La₅Pb₃Zn in P6₃/mcm, under biaxial strain of +0.8% in the (0001) plane
functional: r2SCAN meta-GGA
calculated band gap: 0.00 eV